With r2SCAN, we obtain for Ba$_4$O$_{12}$Re$_2$Ru in No. 166 a formation energy of -2.43 eV per atom.
Calculations on B$_2$CrMn$_5$Mo$_2$ in No. 127 with r2SCAN yield a formation energy of -0.09 eV per atom.